| Formula | Symmetry | Functional | Near-Fermi-level density of states (DOS, window half-width ≈ 0.2 eV) [states/eV per atom] |
|---|---|---|---|
| NbSnS4 | P2/m | optB88-vdW | 0.453 |